[WC] B2 CoGa (Pm-3m), +2% biaxial strain in the (110) plane: mean density of states in a window of roughly ±0.2 eV centred on EF = 0.649 states/eV per atom, ⟨vF⟩ = 2.642 10⁵ m/s